First-principles data

gadolinium palladium silicide (GdPd2Si) [No. 62], (100) surface plane, 7.3 Å film; r2SCAN meta-GGA; magnetic moment 1.89 Bohr magnetons per atom
manganese gallium selenide (Mn2Ga2Se5) [No. 164], two-dimensional (2D) nanosheet, 2 layers; r2SCAN+rVV10 (remark: not the ground state); magnetic moment 1.11 Bohr magnetons per atom
Cr2O3 (chromic oxide), thin film exposing the (010) face, about 8 Å thick, with Al for the outermost Cr; HSE06 hybrid DFT; magnetic moment 0.60 Bohr magnetons per atom
Ca2NiWO6 [P21/c]; r2SCAN meta-GGA; magnetic moment 0.20 Bohr magnetons per atom
Mo-Ir-Co compound MoIr2Co [No. 139], (100) surface plane, 3.8 Å film; DFT (PBEsol); magnetic moment 0.11 Bohr magnetons per atom
manganese nickel oxide (Mn2NiO8) [No. 147], two-dimensional (2D) nanosheet, 3 layers; r2SCAN+rVV10; magnetic moment 0.18 Bohr magnetons per atom
Cr-Zn compound CrZn4 [No. 87], (110) surface plane, 8.4 Å film; r2SCAN meta-GGA; magnetic moment 0.72 Bohr magnetons per atom
CoNi5 [P4/mmm], (101) surface, 11.9 Å film; BLYP; magnetic moment 0.81 Bohr magnetons per atom
FeCo3Pt [P21/m]; EV93; magnetic moment 1.67 Bohr magnetons per atom
Pd-Ni compound PdNi4 [No. 12]; DFT (PBEsol); magnetic moment 0.57 Bohr magnetons per atom
V-Pd compound V4Pd [No. 69], (100) surface plane, 6.1 Å film; r2SCAN meta-GGA (remark: doubtful); magnetic moment 0.39 Bohr magnetons per atom
Fe-Co-Ni compound FeCoNi4 [No. 25], (110) surface plane, 6.0 Å film; SOGGA; magnetic moment 1.22 Bohr magnetons per atom
plutonium platinum silicide (PuPt2Si2) [No. 129], (100) surface plane, 4.2 Å film; DFT (PBEsol) (remark: not the ground state); magnetic moment 1.10 Bohr magnetons per atom
Ba2PtNi [R3m], (11-20) surface, 6.5 Å film; DFT-LDA (remark: doubtful: the smearing may have much effect on the result); magnetic moment 0.00 Bohr magnetons per atom
Pd-Ni compound Pd4Ni, thin film exposing the (001) face, about 9 Å thick ({100} on the underlying cubic axes), with Li for the outermost Pd; DFT-LDA; magnetic moment 0.13 Bohr magnetons per atom
USb (uranium antimonide) [No. 225], (110) surface plane, 8.6 Å film; r2SCAN meta-GGA; magnetic moment 1.49 Bohr magnetons per atom
FePd2Ni5 [I4/mmm], (100) surface, 7.3 Å film; r2SCAN meta-GGA; magnetic moment 0.97 Bohr magnetons per atom
D019 TiCo3 [P63/mmc], (10-10) surface, 8.7 Å film; DFT (PBEsol); magnetic moment 0.74 Bohr magnetons per atom
titanium chromium nitride (Ti4CrN4) [No. 87]; mBEEF; magnetic moment 0.14 Bohr magnetons per atom
NiWO4 (nickel(II) tungstate) [No. 14]; BEEF-vdW; magnetic moment 0.33 Bohr magnetons per atom
CrTiZrN3 [I4mm]; HSE06 hybrid DFT; magnetic moment 0.42 Bohr magnetons per atom
Pd-Ni compound Pd4Ni5 [No. 139]; SOGGA; magnetic moment 0.54 Bohr magnetons per atom
LiCrSe2 [P-3m1], (10-10) surface, 9.5 Å film; r2SCAN+rVV10; magnetic moment 0.75 Bohr magnetons per atom
Co-Pt-Cu compound CoPt2Cu2 [No. 160]; DFT (PBEsol); magnetic moment 0.39 Bohr magnetons per atom